Calculated properties

crystal, space group, case, method, remark, result
monoclinic ZnCd₃Se₃Te, Cm, -1.5% uniaxial strain along [100], r²SCAN, -, lowest zone-center optical phonon frequency (negative if imaginary) 29.43 1/cm
A15 SnMo₃, Pm3̄n, -, CHGNet 0.3.0 (machine-learned potential), -, lowest zone-center optical phonon frequency (negative if imaginary) 74.77 1/cm
CoRh2Zn, Cmmm, on the lattice of IrRh2Zn, HSE, doubtful, lowest zone-center optical phonon frequency (negative if imaginary) 95.90 1/cm
tetragonal SnCu₂SiS₄, I4̄2m, on the lattice of Cu2CoSiS4, SevenNet-l3i5 (machine-learned potential), -, lowest zone-center optical phonon frequency (negative if imaginary) -77.29 1/cm
rhombohedral NaH₃N₃C₃O₃Cl, R3m, -2.25% biaxial strain in the (0001) plane, GGA-PBEsol, -, "lowest zone-center optical phonon frequency (negative if imaginary) 34.69 1/cm; relative permittivity ε_r (electronic contribution, averaged over directions) 2.361; long-wavelength index of refraction (isotropic average) 1.537; birefringence n_∥ − n_⊥ relative to the optic axis -0.260"
tetragonal Ba-Mg-Ga compound BaMgGa, P4/nmm, -, MACE-MPA-0 (machine-learned potential), -, lowest zone-center optical phonon frequency (negative if imaginary) 61.57 1/cm
MgMoTeO6, P312, -, LDA+U, -, lowest zone-center optical phonon frequency (negative if imaginary) -126.0 1/cm
MgCdGe2As4, I-4, -, vdW-DF2, -, lowest zone-center optical phonon frequency (negative if imaginary) 52.82 1/cm
CrMn2Pd, Fm-3m, -, r²SCAN, -, lowest zone-center optical phonon frequency (negative if imaginary) 143.8 1/cm
triclinic rubidium zinc fluoride (Rb₃ZnF₆), P1̄, on the lattice of K3ZnF6, r²SCAN, -, lowest zone-center optical phonon frequency (negative if imaginary) 54.24 1/cm
tetragonal Ba-La-Ga compound BaLa₂Ga₃, P4/mmm, on the lattice of CaLa2Ga3, MACE-MPA-0 (machine-learned potential), -, lowest zone-center optical phonon frequency (negative if imaginary) 64.61 1/cm
trigonal SbB₃P₂As₂, P3m1, -, r²SCAN, -, lowest zone-center optical phonon frequency (negative if imaginary) 47.33 1/cm
Ca2MgPd2, Immm, +1.6% biaxial strain in the (001) plane, GGA-PBEsol, -, lowest zone-center optical phonon frequency (negative if imaginary) 96.83 1/cm
trigonal ordered Si₀.₅Sn₀.₅, P3m1, -, LDA, -, lowest zone-center optical phonon frequency (negative if imaginary) 39.67 1/cm
hexagonal zirconium vanadium carbide (Zr₂VC), P6̄m2, -, GGA-PBEsol, -, lowest zone-center optical phonon frequency (negative if imaginary) -98.69 1/cm
ScNaS2, R-3m, -, r²SCAN, -, "lowest zone-center optical phonon frequency (negative if imaginary) -98.45 1/cm; relative permittivity ε_r (electronic contribution, averaged over directions) 4.910; long-wavelength index of refraction (isotropic average) 2.216"